Computed values

When Ag1 Cu1 Se4 Sn1 Zn1 (I-4, no. 82) is calculated with r²SCAN+rVV10, the distance to the next valence band is 0.00 eV.